beta-gallia, Se atom occupying an O lattice site, O site with 3 Ga ligands, mean bond length 1.91 Å, net spin moment 0 μB when the charge is +4 and 1 μB when it is +3, metastable geometry at charge +4 by r2SCAN (remark: it has rearranged away from the named sites; one charge is never the lowest (negative U); an unsure charge correction; this method missed its lab check) => transition level above valence band (+4/+3) 0.47 eV, transition level below conduction band (+4/+3) 2.55 eV
zinc-blende GaAs (space group F-43m), Ga on As's site next to interstitial H, net spin 1 μB at charge 0 and 0 μB at charge -1 by HISS => mass-weighted displacement ΔQ between the charge states (0/-1) 2.36 amu^½ Å, largest displacement of an atom between the charge states (0/-1) 0.14 Å